Computed values

When Ga2 Lu1 Ni1 (space group Cmcm) is calculated with LDA (remark: doubtful: the average over energy may be far from the value at the Fermi level itself, and can even change the other way), the density of electronic states g(E) within roughly 0.2 eV on either side of the Fermi level is 0.375 states/eV per atom.
We ran r²SCAN on Co3 Cu4 Fe3 (space group P3m1) (lattice parameters set to Fe3Co3Pd4 values) and found that its density of electronic states g(E) within roughly 0.2 eV on either side of the Fermi level is 0.804 states/eV per atom, its spin polarization near EF is -62.04 % and its largest local magnetic moment (spin contribution) is 3.056 μ_B.
We ran optB86b-vdW on Ta2GaC (space group P63/mmc) (at 15 GPa) and found that its density of electronic states g(E) within roughly 0.2 eV on either side of the Fermi level is 0.347 states/eV per atom.
We ran MS-PBEl on Al2GaP2As (space group I4mm) (+0.5% biaxial strain in the (110) plane) and found that its density of electronic states g(E) within roughly 0.2 eV on either side of the Fermi level is 0.395 states/eV per atom, its E_strain is 0.501 meV/atom and its average in-plane stress (σxx + σyy)/2 (tensile > 0) is 0.921 GPa.
When Mo1 Ru3 (space group Pmm2) (+2% [010] uniaxial strain, lateral dimensions fixed) is calculated with SCAN, the density of electronic states g(E) within roughly 0.2 eV on either side of the Fermi level is 0.891 states/eV per atom and the average electron speed at the Fermi level is 4.636 10⁵ m/s.
When Cl6 Fe2 Pb1 (space group P-31m) is calculated with revTPSS, the density of electronic states g(E) within roughly 0.2 eV on either side of the Fermi level is 1.041 states/eV per atom, the spin polarization near EF is -100 % and the largest local magnetic moment (spin contribution) is 3.523 μ_B.
We ran GGA-PBEsol on TaNbMn2Ni4 (space group P4/mmm) (-1% uniaxial strain along [001]) and found that its density of electronic states g(E) within roughly 0.2 eV on either side of the Fermi level is 0.714 states/eV per atom, its spin polarization near EF is -31.17 %, its largest local magnetic moment (spin contribution) is 2.108 μ_B, its E_strain is 1.085 meV/atom and its uniaxial stress σ (positive in tension) is -2.423 GPa.
When tetragonal CsO2 ((001) biaxial strain, ε∥ = +2.4%, ε⊥ = 0) is calculated with optB88-vdW (remark: doubtful: the average over energy may be far from the value at the Fermi level itself, and can even change the other way), the density of electronic states g(E) within roughly 0.2 eV on either side of the Fermi level is 2.338 states/eV per atom.